crystal	theory	remark	atomic adsorption energy with respect to the isolated atom (negative means binding) [eV]
Fe/α-quartz SiO2(0001) (single adatom, bare siloxane-terminated surface)	GGA-PBEsol	the same calculation in r2SCAN+rVV10 missed its lab check on metal adatoms	-0.161
lone Al atom adsorbed on Ni(111) with both in-plane lattice constants expanded by 1.5%	RPBE	the same calculation in r2SCAN+rVV10 missed its lab check on metal adatoms	-3.511
individual Pd atom on the (100) surface of Al	GGA-PBEsol	the same calculation in r2SCAN+rVV10 missed its lab check on metal adatoms; the adatom is partly embedded, or the surface buckles under it	-5.672
adsorbed B monomer on clean NiSi(010) (Miller indices referred to the Pnma cell with shortest edge b)	r²SCAN+rVV10	not checked against measurements; it lies within the top layers, so is no ordinary adatom; probably depends on the cell's size; the thin slab distorts; the surface is metastable, as it has a lower form	-6.042
single Co adatom on Cu(100) with Ga in a quarter of its top layer	GGA-PBEsol	the same calculation in r2SCAN+rVV10 missed its lab check on metal adatoms; the added element's arrangement is assumed	-3.759
a single Re adatom on bare MgO(100)	r²SCAN+rVV10	this method missed its lab check on metal adatoms	-1.144
Ni_1 on clean RuO2(110)	rev-vdW-DF2	the same calculation in r2SCAN+rVV10 missed its lab check on metal adatoms; the program warned about an electronic state	-3.371
individual Mn atom on the (100) surface of Fe	r²SCAN+rVV10	this method missed its lab check on metal adatoms; functionals disagree on its spin	-2.666
individual Pt atom on the (0001) surface of Mg	r²SCAN+rVV10	this method missed its lab check on metal adatoms; the adatom is metastable, as it's lower once it enters or rearranges the surface	-5.821
Mn/Ru(0001) (single adatom, 1.5% biaxial compression)	GGA-PBEsol	the same calculation in r2SCAN+rVV10 missed its lab check on metal adatoms	-3.932
a single Mn adatom on Ir(100)	GGA-PBEsol	the same calculation in r2SCAN+rVV10 missed its lab check on metal adatoms	-5.024
single Cu adatom on monolayer h-BN under 1.5% of biaxial tension	rev-vdW-DF2	the same calculation in r2SCAN+rVV10 missed its lab check on metal adatoms	-0.385
single Ag adatom on monolayer WS2 under 3% of biaxial tension	rev-vdW-DF2	the same calculation in r2SCAN+rVV10 missed its lab check on metal adatoms	-0.591
W/Pt(111) (single adatom, 3% biaxial compression)	r²SCAN+rVV10	this method missed its lab check on metal adatoms; the program warned about an electronic state	-5.760
individual Fe atom on the (211) surface of W	RPBE	the same calculation in r2SCAN+rVV10 missed its lab check on metal adatoms	-4.318
one carbon atom adsorbed on a 1T-phase ZrS2 monolayer	rev-vdW-DF2	not checked against measurements; the adatom is metastable, as it's lower once it enters or rearranges the surface	-4.219
a single Ni adatom on Nb(110)	r²SCAN+rVV10	this method missed its lab check on metal adatoms	-4.487
one hydrogen atom adsorbed on a 1T-phase PtS2 monolayer	GGA-PBEsol	not checked against measurements	-1.502
individual Pt atom on the (0001) surface of Zn	r²SCAN+rVV10	this method missed its lab check on metal adatoms; the adatom is metastable, as it's lower once it enters or rearranges the surface	-4.708
isolated Ir adatom on single-layer MoSe2	HSE06+D3(BJ)//r²SCAN+rVV10	the same calculation in r2SCAN+rVV10 missed its lab check on metal adatoms	-2.852
a single F adatom on Mo(100)	r²SCAN+rVV10	not checked against measurements; the slab's magnetism may be an artefact	-5.530
single Cl adatom on the uncovered wurtzite ZnO(10-10) surface	r²SCAN+rVV10	not checked against measurements; may depend on the cell and k-mesh	-2.124
single Ag adatom on 4H-SiC(0001), with one H on each top Si atom	GGA-PBEsol	the same calculation in r2SCAN+rVV10 missed its lab check on metal adatoms	-0.406
a single Zn adatom on Si(111), with one Cl on each top Si atom	rev-vdW-DF2	the same calculation in r2SCAN+rVV10 missed its lab check on metal adatoms	-0.102